Computed values

## N on the Si site near the interface of SiO2 on Si(001), 2.9 Å from interface 2 into the Si, bonded to 4 Si atoms
TASK results
remark: one site in one model; the same calculation in HSE06 missed its lab check
0/-1 trap level above the silicon valence band edge: 0.73 eV